Simulation summary

Ir(001)/scheelite-structured CaMoO4(001) by r2SCAN+rVV10 with HSE06 band edges → electron Schottky barrier 1.08 eV
KNdS2(10-14)/ferroelectric orthorhombic ZrO2(110) interface by r2SCAN+rVV10 with HSE06 band edges (remark: 4f levels left out) → VBO (film relative to the substrate) 1.94 eV, CBO (film relative to the substrate) -0.49 eV
InxAl1−xAs (x = 0.5)/InxAl1−xP (x = 0.8125) heterostructure grown on InP(001) by HSE06 with spin–orbit coupling → CBO (second layer relative to the first layer) 0.025 eV, VBO (first layer relative to the second layer) 0.221 eV, computed band gap of the first layer 1.429 eV, computed band gap of the second layer 1.676 eV
In on amorphous HfO2 by r2SCAN with HSE06 band edges (remark: a learned potential made the glass; doubtful) → hole Schottky barrier 3.842 eV
Sb(0001) on top of cubic ZnS(110) by r2SCAN+rVV10 → shortest nearest-neighbor distance across the interface 2.90 Å, interface dipole potential -0.55 eV
Ti3Al(0001) contact to BaCu2O2(100) by r2SCAN+rVV10 with HSE06 band edges (remark: this method failed a lab check: a barrier's change between two metals on one substrate) → electron Schottky barrier 0.30 eV, hole Schottky barrier 2.28 eV
In0.75Ga0.25As0.375P0.625/InAs0.375P0.625 on InP(110) by HSE06 with spin–orbit coupling → CBO (second layer relative to the first layer) 0.004 eV, VBO (first layer relative to the second layer) -0.048 eV, computed band gap of the first layer 1.021 eV, computed band gap of the second layer 0.977 eV
Mo(110)/monazite-structured LaPO4(010) by r2SCAN+rVV10 with HSE06 band edges → electron Schottky barrier 2.78 eV